[RPBE ΔSCF on r²SCAN+rVV10 geometries] bare Ir(111) surface, C atom (in C14H17Ru; bonded to H, 2 C and Ru; one of 7 alike) of the adsorbed product of the step Ru(EtCp)2 → C14H17Ru* + H* (Ru(EtCp)2 dissociates at a C-H bond of an ethyl's CH3), θ = 0.98 nm⁻² (remark: not checked against measurements; the product may have lower forms; a charge-transfer final state, so the main line may lie higher): C 1s BE shift from Ru(EtCp)2 vapor (reference atom: C bonded to H, 2 C and Ru, with heavy neighbors at 1.43, 1.43 and 2.18 Å), with the work function of the surface before adsorption added = 0.38 eV
[CCSD(T)//ωB97X-D3(BJ)] gas-phase dissociation SiCl(OEt) → SiCl + OEt (remark: not checked against measurements; a structure keeps a stray imaginary mode): 0 K bond dissociation energy = 4.84 eV
[harmonic transition-state theory on r²SCAN+rVV10//rev-vdW-DF2] decomposition of surface-bound Cu(CH₃C(O)CHC(CH₂)O)(acac) to adsorbed copper mono(acetylacetonate) and adsorbed CH₃C(O)CHC(CH₂)O on the copper (111) surface, acac: acetylacetonate (remark: the same calculation in rev-vdW-DF2 missed its lab check on barriers): log10 of the forward rate coefficient in s⁻¹ at 200 °C = 6.8, log10 of the forward rate coefficient in s⁻¹ at 300 °C = 7.7, log10 of the forward rate coefficient in s⁻¹ at 400 °C = 8.4, log10 k_b (s⁻¹ per site, unit coverages) at 300 °C = 10.4
[HSE06 on r²SCAN geometries] underdense amorphous InGaZnO₄ of density 5.53 g/cm³, In atom (neighbours O at 2.08, 2.09, 2.17, 2.18 and 2.23 Å; nearest metal Ga at 2.96 Å; 4.73 Å from the defect) at an O vacancy holding one H (charge 0; as H on metal; the missing O was bonded to 3 In and 1 Ga; nearest metals In at 1.9 Å, Zn at 2.1 Å, In at 2.3 Å, Ga at 3.0 Å and Ga at 3.5 Å) (remark: not checked against measurements; a learned potential made the glass; this method's Ga and In couplings were 30 to 70% too small in two measured radicals; the isotropic part lacks core polarization; this form is never the stable one in HSE06): isotropic hyperfine interaction with the indium-115 nucleus = 126 MHz, smallest-magnitude principal value of the ¹¹⁵In hyperfine tensor = 123 MHz, A_mid(¹¹⁵In) (hyperfine principal value of intermediate magnitude) = 124 MHz, A_max(¹¹⁵In) (hyperfine principal value of largest magnitude) = 130 MHz
[DFT-PBEsol] amorphous Al₂O₃ surface with 7.2 OH groups per nm², band of the bend of OH bonded to two Al (the 6th highest in wavenumber of 6 such; one mode per cell), computational cell 1.1 nm² in area (remark: not checked against measurements; one small patch, and a learned potential made the glass; rough, from few k-points): absolute IR intensity A per cell (E ∥ surface, both directions summed) = 170 km/mol
[PBEsol on HSE06 geometries] diamond cubic Si [Fd-3m], C on Si's site next to S on Si's site, charge +1, spin 1/2, about C3v symmetry, nucleus: Si with 4 Si at 2.35 to 2.36 Å, 4.01 Å from the atom with the most spin, mean of 3 alike (remark: sensitive to the k-mesh): spin-up minus spin-down electron count in the atom's Voronoi cell = 0.005 electrons
[r²SCAN+rVV10] one K atom on free-standing monolayer 1H-MoTe2 with two Te vacancies, one in each face and as close as they can be (remark: not checked against measurements; the highest hop lies on one face, not in the crossing): ΔE‡ for passage through the sheet, relative to the landing site = 2.72 eV
[ωB97M-V//ωB97X-D3(BJ)] gas-phase dissociation SnMe3(OPh)⁻ → SnMe2(OPh)⁻ + CH3 (remark: not checked against measurements): dissociation energy D_0 = 0.70 eV
[r²SCAN-D4//PBE0-D3(BJ)] the gas-phase reaction SiMeCl3 + H2O → SiMeCl2(OH) + HCl: ΔrH(298 K) = -17.7 kJ mol⁻¹
[rev-vdW-DF2] adsorbed SiHF₂ on silicon-terminated MoSi₂(101̄1) (hexagonal polymorph) (remark: the surface itself rearranges; a pose with a barely broken bond is lower; some starts fell apart, so it may be short-lived): q_Bader(ads) = -0.42 e, adsorbate-induced work function change, one adsorbate per 1.07 nm² = 0.17 eV, highest adsorbate normal-mode frequency (harmonic approximation) = 1427 cm^-1
[RPBE//rev-vdW-DF2] Ru(acac)(CO)₂* → Ru(CO)₂* + acac* on Ru(101̄1), acac: acetylacetonate: activation barrier relative to the adsorbed reactant = 1.27 eV
[ωB97X-D3(BJ)] homogeneous gas-phase silylation step RuCl₂(CO)₃ + Si₂H₆ → Ru(SiH₃)Cl(CO)₃ + SiH₃Cl: distance between the newly bonded Ru and Si atoms in the first product = 2.33 angstrom, Mayer bond index for the Ru-Si bond formed in the first product = 1.00, Ru Hirshfeld charge (first product) = 0.23 e, Si–Cl internuclear separation for the new bond in the second-listed product = 2.05 angstrom, Mayer bond order (MBO) of the newly formed Si–Cl bond in the second product = 1.13, Si Hirshfeld charge (product 2) = 0.34 e